Relaxed structures from a DFT study of these cases:
- Pt on Ni's site in NiSi2 (Fm-3m)
- Pt on Si's site in NiSi2 (Fm-3m)
- an added Pt atom in NiSi2 (Fm-3m)

They can include metastable forms and reference structures, such as a clean host or a free molecule. Learned potentials proposed many of the starting structures, and made any amorphous part.

A periodic cell (Ni64PtSi128), relaxed in r2SCAN:
193
Lattice="0 10.7726 10.7726 10.7726 0 10.7726 10.7726 10.7726 0" pbc="T T T"
Si 4.01 4.142 1.244
Si 1.295 1.293 1.293
Si 6.742 6.744 1.343
Si 9.422 9.42 1.344
Ni 2.612 2.693 2.693
Ni 8.108 5.417 2.693
Ni 5.392 8.07 2.693
Ni 10.774 8.086 2.693
Ni 8.087 10.769 2.693
Si 4.043 6.743 4.045
Si 6.742 6.744 4.044
Si 9.441 6.746 4.045
Si 6.735 9.428 4.041
Si 9.422 9.42 4.042
Si 12.107 9.414 4.048
Si 9.425 12.114 4.045
Si 4.01 1.244 4.142
Si 1.295 4.093 4.093
Si 4.01 4.142 4.142
Si 6.814 4.118 4.118
Si 12.068 12.066 4.093
Ni 8.108 2.693 5.417
Ni 5.408 5.429 5.429
Ni 10.776 5.388 5.388
Ni 2.693 8.077 5.39
Ni 8.082 8.079 5.39
Ni 13.466 8.082 5.39
Ni 10.749 10.746 5.413
Ni 5.389 10.771 5.388
Ni 8.087 13.466 5.39
Ni 13.444 13.466 5.431
Si 6.742 1.343 6.744
Si 4.043 4.045 6.743
Si 6.742 4.044 6.744
Si 9.441 4.045 6.746
Si 1.346 6.739 6.739
Si 4.04 6.747 6.747
Si 9.429 6.733 6.733
Si 12.12 6.734 6.734
Si 4.042 9.426 6.733
Si 6.734 9.426 6.733
Si 9.418 9.415 6.744
Si 12.119 9.42 6.739
Si 14.813 9.412 6.747
Si 6.735 12.118 6.731
Si 9.422 12.117 6.739
Si 12.107 12.111 6.745
Si 14.816 12.114 6.743
Si 9.422 14.815 6.739
Si 12.107 14.821 6.745
Si 6.745 6.751 6.751
Ni 5.392 2.693 8.07
Ni 10.774 2.693 8.086
Ni 2.693 5.39 8.077
Ni 8.082 5.39 8.079
Ni 13.466 5.39 8.082
Ni 0 8.079 8.079
Ni 5.389 8.079 8.079
Ni 10.772 8.079 8.079
Ni 2.693 10.769 8.082
Ni 8.082 10.769 8.08
Ni 13.466 10.769 8.077
Ni 5.392 13.466 8.089
Ni 10.774 13.466 8.073
Ni 8.082 16.163 8.08
Si 9.422 1.344 9.42
Si 6.735 4.041 9.428
Si 9.422 4.042 9.42
Si 12.107 4.048 9.414
Si 4.042 6.733 9.426
Si 6.734 6.733 9.426
Si 9.418 6.744 9.415
Si 12.119 6.739 9.42
Si 14.813 6.747 9.412
Si 1.346 9.42 9.42
Si 4.04 9.412 9.412
Si 6.745 9.408 9.408
Si 9.429 9.426 9.426
Si 12.12 9.425 9.425
Si 14.815 9.426 9.426
Si 17.506 9.426 9.426
Si 4.043 12.114 9.416
Si 6.742 12.115 9.414
Si 9.441 12.114 9.413
Si 12.121 12.12 9.425
Si 14.814 12.12 9.427
Si 17.508 12.118 9.428
Si 6.742 14.816 9.414
Si 9.441 14.818 9.413
Si 12.121 14.812 9.425
Si 14.814 14.812 9.427
Si 9.429 17.506 9.426
Si 12.12 17.506 9.425
Ni 10.749 5.413 10.746
Ni 5.408 10.73 10.73
Ni 8.108 13.466 10.742
Ni 8.087 2.693 10.769
Ni 5.389 5.388 10.771
Ni 2.693 8.082 10.769
Ni 8.082 8.08 10.769
Ni 13.466 8.077 10.769
Ni 10.776 10.771 10.771
Ni 16.162 10.771 10.771
Ni 13.466 13.466 10.771
Ni 10.776 16.161 10.771
Ni 8.082 18.852 10.769
Si 4.01 12.017 12.017
Si 6.814 12.041 12.041
Si 6.814 14.891 12.041
Si 9.425 4.045 12.114
Si 12.068 4.093 12.066
Si 6.735 6.731 12.118
Si 9.422 6.739 12.117
Si 12.107 6.745 12.111
Si 14.816 6.743 12.114
Si 4.043 9.416 12.114
Si 6.742 9.414 12.115
Si 9.441 9.413 12.114
Si 12.121 9.425 12.12
Si 14.814 9.427 12.12
Si 17.508 9.428 12.118
Si 9.437 12.117 12.117
Si 12.124 12.12 12.12
Si 14.813 12.12 12.12
Si 17.508 12.12 12.12
Si 20.197 12.114 12.114
Si 9.437 14.815 12.117
Si 12.124 14.811 12.12
Si 14.813 14.811 12.12
Si 17.508 14.812 12.12
Si 9.441 17.519 12.114
Si 12.121 17.507 12.12
Si 14.814 17.504 12.12
Si 12.107 20.187 12.111
Ni 8.087 5.39 13.466
Ni 13.444 5.431 13.466
Ni 5.392 8.089 13.466
Ni 10.774 8.073 13.466
Ni 8.108 10.742 13.466
Ni 13.466 10.771 13.466
Pt 5.44 13.466 13.466
Ni 10.768 13.466 13.466
Ni 16.161 13.466 13.466
Ni 21.523 13.466 13.466
Ni 13.466 16.161 13.466
Ni 13.444 21.501 13.466
Si 9.422 6.739 14.815
Si 12.107 6.745 14.821
Si 6.742 9.414 14.816
Si 9.441 9.413 14.818
Si 12.121 9.425 14.812
Si 14.814 9.427 14.812
Si 9.437 12.117 14.815
Si 12.124 12.12 14.811
Si 14.813 12.12 14.811
Si 17.508 12.12 14.812
Si 9.437 14.815 14.815
Si 12.124 14.811 14.811
Si 14.813 14.811 14.811
Si 17.508 14.812 14.812
Si 20.197 14.817 14.817
Si 12.121 17.507 14.812
Si 14.814 17.504 14.812
Si 17.508 17.504 14.814
Si 14.816 20.188 14.817
Si 6.814 12.041 14.891
Ni 8.082 8.08 16.163
Ni 10.776 10.771 16.161
Ni 13.466 13.466 16.161
Ni 16.162 16.16 16.16
Ni 21.522 16.185 16.185
Ni 16.18 21.503 16.201
Si 9.429 9.426 17.506
Si 12.12 9.425 17.506
Si 9.441 12.114 17.519
Si 12.121 12.12 17.507
Si 14.814 12.12 17.504
Si 12.121 14.812 17.507
Si 14.814 14.812 17.504
Si 17.508 14.814 17.504
Si 14.815 17.506 17.506
Si 17.506 17.506 17.506
Si 20.191 17.516 17.516
Si 17.518 20.18 17.524
Ni 8.082 10.769 18.852
Ni 16.162 18.852 18.852
Si 12.107 12.111 20.187
Si 14.816 14.817 20.188
Si 17.518 17.524 20.18
Si 20.191 20.188 20.188
Ni 13.444 13.466 21.501
Ni 16.18 16.201 21.503
Ni 21.522 21.519 21.519
